First-principles data

PBEsol gives BaCaSi4 (C2221) (+2.25% biaxial strain in the (010) plane) a volume of 23.8 Å³/atom.
LDA gives Sn5C4Ge (R3m) (at 5 GPa) a volume of 16.4 Å³/atom.
WC predicts that B2 TiZn (Pm-3m) (+1.6% biaxial strain in the (001) plane) has a volume of 14.9 Å³/atom.
CHGNet 0.3.0 (machine-learned potential) predicts that cubic ZnMn₂Te₄ (Fd3̄m) (+1.5% biaxial strain in the (111) plane) has a volume of 27.9 Å³/atom.